{"formula": "Pd₃PtB", "sg": "Imma", "xc": "r2SCAN", "electric field gradient Vzz at Pt [×10²¹ V/m²]": 2.89, "EFG asymmetry parameter η at the Pt site": 0.13}
{"formula": "RbHg₂InCl₈", "sg": "P1̄", "xc": "r2SCAN+rVV10", "electric field gradient Vzz at Hg [×10²¹ V/m²]": -45.8, "EFG asymmetry parameter η at the Hg site": 0.32}
{"formula": "Ca2Pt5Si2", "sg": "P4/mmm", "xc": "r2SCAN", "electric field gradient Vzz at Si [×10²¹ V/m²]": 0.76}
{"formula": "Sr2Ag3AuIn4", "sg": "P-4m2", "xc": "r2SCAN", "electric field gradient Vzz at Au [×10²¹ V/m²]": 2.78, "EFG asymmetry parameter η at the Au site": 0.00}
{"formula": "PbOs(PO₄)₂", "sg": "C2/m", "xc": "r2SCAN", "electric field gradient Vzz at Os [×10²¹ V/m²]": -35.0, "EFG asymmetry parameter η at the Os site": 0.63, "magnitude of CQ(Os) [MHz]": 728, "maximum osmium nuclear quadrupole resonance (NQR) frequency [MHz]": 387}
{"formula": "Y4MgIr", "sg": "F-43m", "xc": "r2SCAN", "electric field gradient Vzz at Ir [×10²¹ V/m²]": 29.1, "EFG asymmetry parameter η at the Ir site": 0.00}
{"formula": "Nb₅Mo₄Pt", "sg": "P4/mmm", "xc": "r2SCAN", "electric field gradient Vzz at Pt [×10²¹ V/m²]": -17.5, "EFG asymmetry parameter η at the Pt site": 0.00}
{"formula": "Ba2Sr6Au", "sg": "Fm-3m", "xc": "r2SCAN", "electric field gradient Vzz at Sr [×10²¹ V/m²]": -4.22, "EFG asymmetry parameter η at the Sr site": 0.23, "magnitude of CQ(Sr) [MHz]": 31.1, "maximum strontium nuclear quadrupole resonance (NQR) frequency [MHz]": 5.16}